First-principles data

YBiTe2 (P3m1), +3.6% shear strain between [1-100] and [0001] by LDA -> theoretical E_g 0.00 eV
TiAl2 (Fm-3m) by PBE (remark: without LO-TO splitting) -> ω_max(Γ) 315 cm⁻¹